Simulation summary

compound, space group, theory, result
ScPdSn₂, #129, DFT-PBEsol, theoretical density 7.906 g/cc; mean nearest-neighbour (NN) spacing 2.857 Å; lattice parameter along the a axis 4.284 Å; lattice parameter c 8.901 Å; mean distance d_avg of the 12 nearest atoms from the Sc site 3.078 Å
PtAuSb₂, #164, MS2, average volume per atom 22 Å³ per atom